DFT results

| formula | symmetry | case | method | result |
|---|---|---|---|---|
| cubic zinc monosulfide | F-43m | Cl on S's site at the Zn core of the 30° Shockley partial, Burgers vector 1/6⟨112⟩, line along ⟨110⟩, glide plane (111), core structure: glide set, unreconstructed, one defect per 15.2 Å of line | r2SCAN meta-GGA | nearest-neighbour distance of Cl in the bulk, charge state +1 2.56 Å; Löwdin atomic charge on Cl in the bulk (q = +1) -0.64 e |
| Ta | Im-3m | interstitial Cl at the 1/2⟨111⟩ edge dislocation, Burgers vector 1/2⟨111⟩, line along ⟨112⟩, glide plane (110), one defect per 8.0 Å of line | DFT (PBEsol) | distance between Cl and its closest neighboring atom in the bulk 2.21 Å; q_Löwdin(Cl), bulk 0.55 e |